Calculated properties

Crystal	Space group	Method	Remark	m<sub>e</sub>* [m_0]
ordered Sr<sub>3</sub>As<sub>0.5</sub>P<sub>1.5</sub>	Cm	HSE	doubtful: it relaxed to a cell whose proportions differ from the given one's by over 8%	0.73
BaCu2SiS4	I-42m	TASK	doubtful	0.49
LaLuCu<sub>2</sub>O<sub>2</sub>S<sub>2</sub>	P4mm	GGA-PBEsol	-	0.33
HgAl<sub>4</sub>Sb<sub>4</sub>S	R3m	GGA-PBEsol	doubtful: the gap is so narrow that the bands may be inverted	0.08
HfNF	R-3m	HLE17	-	1.01
NaSrIrH<sub>6</sub>	P3m1	TM	-	0.86
ordered Cd<sub>0.5</sub>Hg<sub>0.25</sub>Zn<sub>0.25</sub>S	P-4m2	GGA-PBEsol	-	0.09
CsRb2InBrCl3	Pm	r2SCAN+rVV10	-	0.71
Mg<sub>2</sub>AsSbO<sub>6</sub>	R-3	GGA-PBEsol	-	0.44
Cs<sub>3</sub>TaS<sub>2</sub>Se<sub>2</sub>	Fmm2	r²SCAN	-	0.99
CdSnS<sub>2</sub>	P6<sub>3</sub>mc	MS2	-	0.34
ordered Sb<sub>2</sub>S<sub>0.5</sub>Se<sub>1.5</sub>Te	R3m	r2SCAN+D3(BJ)	-	0.16
CaAsPN<sub>4</sub>	Cc	GGA-PBEsol	-	0.62
K<sub>2</sub>MoOF<sub>5</sub>	I4mm	GGA-PBEsol	doubtful	6.08
Bi<sub>3</sub>SbO<sub>2</sub>Se<sub>4</sub>	Cm	r²SCAN	-	0.31
Ba<sub>2</sub>IrH<sub>5</sub>	I4mm	SOGGA	doubtful	0.87